Calculated properties

We ran HSE12 on MgMoN2 (P6_3/mmc, hexagonal) and found that its calculated smallest direct gap is 2.705 eV. When InAl4AsSb4 (R3m, rhombohedral) (under uniaxial strain of +0.75% in the [11-20] direction) is calculated with HSE03, the calculated smallest direct gap is 0.348 eV. We ran r²SCAN on Cd3BeSeTe3 (Pmm2, orthorhombic) and found that its calculated smallest direct gap is 1.399 eV. We ran HSE12s on BaGaAs (P3m1) and found that its calculated smallest direct gap is 0.948 eV. When BeCd2O3 (Imm2, orthorhombic) (ε_biax = -2.4% in the (001) plane, all other strains zero) is calculated with HSE06, the calculated smallest direct gap is 2.011 eV, the energy relative to the unstrained cell is 12.44 meV/atom and the mean in-plane stress, positive in tension is -7.077 GPa. When In2AlGaSe4 (P1, triclinic) (ε_biax = +1.6% in the (001) plane, all other strains zero) is calculated with r²SCAN (remark: doubtful: the cell's symmetry or starting geometry may have kept it from a lower structure), the calculated smallest direct gap is 1.585 eV. When HgGaBr4 (P-1, triclinic) (under 3 GPa) is calculated with r²SCAN+D3(BJ), the calculated smallest direct gap is 2.770 eV. We ran DD-PBE0 on SnPtS3Se (Cm) (+3% uniaxial strain along [001], other dimensions held) and found that its calculated smallest direct gap is 1.631 eV. When InSnO3 (P-31m) is calculated with optPBE-vdW, the calculated smallest direct gap is 0.967 eV. When CsAuMgTe2 (Cmme) (-3% biaxial strain in the (010) plane) is calculated with HSE06, the calculated smallest direct gap is 3.010 eV, the energy relative to the unstrained cell is 5.651 meV/atom and the mean in-plane stress, positive in tension is -0.850 GPa. When Cs3H2F (Immm, orthorhombic) (+0.75% (001) biaxial strain) is calculated with DD-RSH-CAM+SOC, the calculated smallest direct gap is 5.493 eV. We ran r²SCAN on CsCl2 (C2/m) (on the lattice of CsBr2) and found that its calculated smallest direct gap is 2.945 eV.